Simulation summary

Al3Pd2Ca (No. 191), after r2SCAN structural relaxation by r2SCAN+SOC -> v_F (Fermi-surface average) 6.36 ×10⁵ m/s
cubic Laves phase LuAl2, after r2SCAN structural relaxation by HSE06 hybrid DFT -> v_F (Fermi-surface average) 6.32 ×10⁵ m/s
Ni2La3B2N3 (No. 139), after r2SCAN structural relaxation by r2SCAN meta-GGA -> v_F (Fermi-surface average) 5.38 ×10⁵ m/s
PtLuAs (No. 194), after r2SCAN structural relaxation by r2SCAN+SOC -> v_F (Fermi-surface average) 6.55 ×10⁵ m/s
Rh2LaB2C (No. 139), after r2SCAN structural relaxation by DFT (PBEsol) -> v_F (Fermi-surface average) 5.38 ×10⁵ m/s
FeScB4 (No. 55), r2SCAN-relaxed structure, c < a < b by HSE06 hybrid DFT -> v_F (Fermi-surface average) 3.89 ×10⁵ m/s
PbInRh3S2 (No. 166), after r2SCAN structural relaxation by r2SCAN meta-GGA -> v_F (Fermi-surface average) 3.86 ×10⁵ m/s
Sr3Li2 (No. 136), after r2SCAN structural relaxation by HSE06 hybrid DFT (remark: the structure isn't fully relaxed) -> v_F (Fermi-surface average) 4.62 ×10⁵ m/s
hexagonal RuScSi, after r2SCAN structural relaxation by HSE06 hybrid DFT -> v_F (Fermi-surface average) 6.12 ×10⁵ m/s
Al2Ru3B2 (No. 65), r2SCAN-relaxed structure, c < a < b by r2SCAN meta-GGA -> v_F (Fermi-surface average) 4.81 ×10⁵ m/s
palladium cobalt oxide delafossite, after r2SCAN structural relaxation by r2SCAN+SOC -> v_F (Fermi-surface average) 6.75 ×10⁵ m/s
ZnLiGe (No. 187), after r2SCAN structural relaxation by r2SCAN meta-GGA -> v_F (Fermi-surface average) 8.44 ×10⁵ m/s
D8m pentatungsten trisilicide, after r2SCAN structural relaxation by HSE06 hybrid DFT -> v_F (Fermi-surface average) 4.96 ×10⁵ m/s
Pt2LaB (No. 180), after r2SCAN structural relaxation by r2SCAN meta-GGA -> v_F (Fermi-surface average) 4.47 ×10⁵ m/s
thiospinel CuIr2S4 (Fd-3m), r2SCAN structure by HSE06 hybrid DFT -> v_F (Fermi-surface average) 2.94 ×10⁵ m/s
Rh3Se8 (R-3), r2SCAN structure by DFT (PBEsol) -> v_F (Fermi-surface average) 4.03 ×10⁵ m/s
AlTi4N3 (P63/mmc), r2SCAN structure by LAK -> v_F (Fermi-surface average) 3.26 ×10⁵ m/s
La3Sn7 (Cmmm), r2SCAN structure, axes a < c < b by LAK -> v_F (Fermi-surface average) 6.35 ×10⁵ m/s
Al3NiY (No. 62), relaxed using the r2SCAN functional, b the shortest axis and c the longest by HSE06 hybrid DFT -> v_F (Fermi-surface average) 6.16 ×10⁵ m/s
PdY (No. 63), after r2SCAN structural relaxation, unit cell with a < c < b by r2SCAN meta-GGA -> v_F (Fermi-surface average) 5.77 ×10⁵ m/s
Hf5Si3 (No. 193), after r2SCAN structural relaxation by DFT (PBEsol) -> v_F (Fermi-surface average) 4.15 ×10⁵ m/s
Ir3LaB2 (No. 191), after r2SCAN structural relaxation by LAK -> v_F (Fermi-surface average) 5.49 ×10⁵ m/s
PdNbSi (No. 62), relaxed using the r2SCAN functional, b the shortest axis and c the longest by LAK -> v_F (Fermi-surface average) 3.07 ×10⁵ m/s
La2B3Br (No. 187), after r2SCAN structural relaxation by LAK -> v_F (Fermi-surface average) 2.50 ×10⁵ m/s